Calculated properties

RPBE gives hexagonal MgS(10-10) in P6_3mc, hexagonal (3.5 Å slab) a CBM depth below vacuum of 1.99 eV. PBE predicts that monoclinic ordered Ge0.5Sn0.5O2(001) in P2_1/c, monoclinic (5.1 Å slab) has an ionisation energy of 7.37 eV. BLYP predicts that neutral antisite In on the As sublattice (site 3 of 4) in trigonal In2GaSbAs2 in P3m1, trigonal (48-atom supercell) (remark: doubtful: the moment doesn't fit the electron count, so bands are partly filled on this k-mesh) has a net spin magnetization integrated over the cell of 1.063 μ_B and a maximum spin magnetic moment on a single atom of 0.108 μ_B. PBEsol predicts that trigonal Mo2C(11-20) in P-3m1, trigonal (7.7 Å slab) (remark: doubtful: it includes the strain energy of another functional's geometry) has a surface energy per unit area of 3.37 J/m^2. PBEsol predicts that a (001) film of SnBi (roughly 10 Å in thickness, outermost Sn sites occupied by Zn) has a mean nearest-neighbour distance of 2.996 Å, a vertical height h between the lowest and highest atoms of 6.579 Å and a nearest-neighbour separation between a substitutional atom and the host film of 2.768 Å. r2SCAN gives defect chalcopyrite HgGa2S4 in I-4, tetragonal a unit-cell edge length a of 5.585 Å and a cell parameter along the c axis of 10.26 Å. Measurements on it find a = 5.507, c = 10.23 Å (defect chalcopyrite, 298 K). PBEsol gives LaScCo2Te2 in P-4m2 a calculated E_g of 0.57 eV. PBEsol gives a Nb dopant on a vanadium site in monoclinic Mn2V2O7 in C2/m, monoclinic (site fraction 1/6) a unit-cell edge length a of 6.307 Å, a unit cell dimension b of 8.657 Å, a cell parameter along the c axis of 5.065 Å, an avg. dopant–NN distance (4 neighbors) of 1.865 Å and a relative change in volume per atom of 2.447 %. PBEsol gives trigonal VNbCN in P3m1, trigonal ((0001) biaxial strain, ε_∥ = -1.5%) a unit-cell edge length a of 2.877 Å and a cell parameter along the c axis of 5.260 Å. PBE+D3(BJ) predicts that a neutral H interstitial in ZrNCl in R-3m (24-atom cell) has a max. displacement of host atoms of 0.135 Å. LDA predicts that the (11-20) surface of AlNbN2 in R-3m (5.8 Å film) has a DOS within ~0.2 eV of E_F of 0.422 states/eV per atom. PBEsol gives trigonal ordered Ge1.5Si1.5C(11-20) in P3m1, trigonal (8.4 Å slab) a work function φ of 4.47 eV. PBE gives Al substituting for Ge in rhombohedral CsGeBr3 in R3m (1 in 7) a calculated widest band gap in the vicinity of the Fermi level of 1.414 eV and a calculated electronic gap between occupied and empty levels of 0.000 eV. PBE predicts that cubic BaSr3Sn4O12 in Im-3m, cubic has a ΔE_f of -2.03 eV atom⁻¹. PBEsol predicts that hexagonal CuBi(10-10) in P6_3/mmc, hexagonal (15.0 Å slab) has a surface energy per unit area of 0.61 J/m^2. PBEsol predicts that the (100) surface of TiGeSi in Fdd2 (6.1 Å film) has a work function φ of 4.07 eV.